First-principles data

Within r2SCAN+rVV10, a film of La2O3(0001) (P-3m1) on SrTiO3(100) (Pm-3m) is found to have a separation work of 1.25 J m-2, a minimum atom–atom distance between film and substrate of 1.90 angstrom and an interface dipole of -0.345 eV.

a film of Ca4Sb2O(001) (I4/mmm) on LaSF(001) (P4/nmm) was studied in r2SCAN+rVV10, where its separation work equals 0.466 J m-2, its minimum atom–atom distance between film and substrate equals 2.82 angstrom and its interface dipole equals -0.476 eV.

the Cu(111)–single-layer PtS2 interface was studied in r2SCAN+rVV10, where its unrelaxed separation energy per unit area equals 1.30 J m-2, its monolayer–substrate separation equals 2.13 angstrom, its WF of the contact equals 4.80 eV and its sheet-induced vacuum level shift equals 0.346 eV.

Within HSE06 with spin–orbit coupling, In0.0625Al0.875Ga0.0625N/AlxGa1−xN (x = 0.3125), (0001) orientation, at the in-plane lattice constant of AlN (remark: this method failed a lab check: barrier for holes) is found to have a hole barrier from In0.0625Al0.875Ga0.0625N into Al0.3125Ga0.6875N of -0.368 eV.

a film of TaIrTe4(001) (Pmn21) on Cu(111) (Fm-3m), coincidence cell 2 was studied in r2SCAN+rVV10, where its separation work equals 1.10 J m-2, its minimum atom–atom distance between film and substrate equals 2.57 angstrom and its contact potential difference equals -0.306 eV.

Within r2SCAN+rVV10, UFeAs2 (#129) (partner: Mg(0001), face: (1 1 0)) is found to have a DFT (r2SCAN+rVV10) work of adhesion to the magnesium (0001) surface of 2.11 J m-2 and a wetting ratio W_ad/2γ with Mg(0001) (r²SCAN+rVV10) of 1.49.

Within r2SCAN+rVV10 with HSE06 band edges, Ag3Sn(001) (Pmmn) on top of HfO2(001) (P42/nmc), coincidence cell 3 (remark: this method failed a lab check: a barrier's change between two metals on one substrate) is found to have an n-type barrier height of 1.68 eV and a p-type barrier height of 4.62 eV.

β-YF3-type YF3(010) covered by Mo(110) was studied in r2SCAN+rVV10 (remark: this method failed a lab check: a work of adhesion's change between two substrates), where its ideal work of separation (W_sep) equals 0.650 J m-2, its adhesion work (no more than twice the surface energy of the metal) equals 0.650 J m-2 and its wetting angle equals 144 degrees.